According to r²SCAN, a substitutional gallium impurity at the silicon site (site 1 of 4) in Sn4Si4C3Ge5 (space group No. 1) (on 1 of 8 sublattice sites) has an energy of substitution of -0.44 eV. At the r²SCAN level, a substitutional nickel impurity at the vanadium site in hexagonal vanadium diboride (on 1 of 8 sublattice sites) shows an energy of substitution of 3.04 eV. At the HSE level, Ir substituting for Y in AlB2-type YB2 (space group P6/mmm) (1 in 8) shows an energy of substitution of 1.30 eV. According to DFT-LDA, a substitutional germanium impurity at the aluminum site (3-fold site) in Al3YC3 (space group No. 194) (on 1 of 24 sublattice sites) (remark: doubtful: it includes the strain energy of another functional's geometry) has an energy of substitution of 1.54 eV. According to MACE-MPA-0 (machine-learned potential), a substitutional hydrogen impurity at the oxygen site (6-fold site) in Cu2SrO3 (space group No. 65) (on 1 of 18 sublattice sites) has an energy of substitution of 2.38 eV. At the GGA-PBEsol level, a substitutional antimony impurity at the tellurium site (site 3 of 6) in Hg3Cd4SeTe6 (space group No. 1) (on 1 of 12 sublattice sites) shows an energy of substitution of 1.29 eV. According to GGA-PBEsol, Ga substituting for Si in Cu7Si (space group Fm-3m) (1 in 4) has an energy of substitution of 0.04 eV. At the r²SCAN level, a substitutional bromine impurity at the selenium site (site 1 of 2) in Pb8S5Se3 (space group No. 10) (on 1 of 6 sublattice sites) shows an energy of substitution of 0.19 eV. At the SevenNet-l3i5 (machine-learned potential) level, a substitutional palladium impurity at the germanium site in thortveitite-type scandium pyrogermanate (on 1 of 6 sublattice sites) shows an energy of substitution of 5.62 eV. According to GGA-PBEsol, a substitutional tin impurity at the zinc site in ZnCu2GeTe4 (space group No. 121) (on 1 of 4 sublattice sites) (remark: doubtful) has an energy of substitution of 1.10 eV. At the HSE level, a substitutional zirconium impurity at the scandium site (site 2 of 4) in Ag2CoSc6 (space group No. 38) (on 1 of 18 sublattice sites) shows an energy of substitution of 0.02 eV. According to optB88-vdW, a substitutional carbon impurity at the nitrogen site in Ga4NAs2Sb (space group No. 82) (on 1 of 4 sublattice sites) (remark: doubtful: it includes the strain energy of another functional's geometry) has an energy of substitution of 1.93 eV. According to MACE-MPA-0 (machine-learned potential), a substitutional platinum impurity at the gold site (site 3 of 4) in In2CuAu9 (space group No. 123) (on 1 of 18 sublattice sites) has an energy of substitution of -0.34 eV. According to AM05, Re substituting for In in InN (space group F-43m) (1 in 16) (remark: doubtful: it includes the strain energy of another functional's geometry) has an energy of substitution of 2.16 eV. At the GGA-PBEsol level, a substitutional sodium impurity at the cadmium site in chalcopyrite cadmium tin phosphide (space group No. 122) (on 1 of 10 sublattice sites) shows an energy of substitution of 0.90 eV. At the r2SCAN-L level, a substitutional tungsten impurity at the tin site (5-fold site) in SnZrS3Se (space group No. 1) (on 1 of 4 sublattice sites) (remark: doubtful: it includes the strain energy of another functional's geometry) shows an energy of substitution of -0.09 eV. According to SevenNet-l3i5 (machine-learned potential), a substitutional magnesium impurity at the zinc site in InZn2AgSc4 (space group No. 166) (on 1 of 8 sublattice sites) has an energy of substitution of 0.45 eV. At the rVV10 level, Ta substituting for Pu in PuOsB2 (space group Pnma) (1 in 8) (remark: doubtful: it includes the strain energy of another functional's geometry) shows an energy of substitution of 0.59 eV. According to BEEF-vdW, a substitutional cobalt impurity at the palladium site (next to 8 Pd and 4 Ti) in Pd6TiSc (space group No. 123) (on 1 of 24 sublattice sites) (remark: doubtful: it includes the strain energy of another functional's geometry) has an energy of substitution of 0.79 eV. At the MACE-MPA-0 (machine-learned potential) level, a substitutional strontium impurity at the bismuth site (site 3 of 3) in tsumoite (bismuth monotelluride) (on 1 of 18 sublattice sites) (remark: doubtful: it includes the strain energy of another functional's geometry) shows an energy of substitution of -1.01 eV. According to DFT-LDA, a substitutional cadmium impurity at the aluminum site in AlWNb6 (space group No. 200) (on 1 of 4 sublattice sites) (remark: doubtful: it includes the strain energy of another functional's geometry) has an energy of substitution of 1.33 eV. According to PET-OMat-S (machine-learned potential), a substitutional aluminum impurity at the platinum site in PtLaAs (space group No. 194) (on 1 of 8 sublattice sites) has an energy of substitution of 1.76 eV. According to r2SCAN+rVV10+SOC, a substitutional thallium impurity at the aluminum site in AlV4MgC2 (space group No. 187) (on 1 of 4 sublattice sites) has an energy of substitution of 1.29 eV. At the AM05 level, a substitutional lead impurity at the tin site in SnNa2Br4 (space group No. 65) (on 1 of 4 sublattice sites) shows an energy of substitution of -0.41 eV.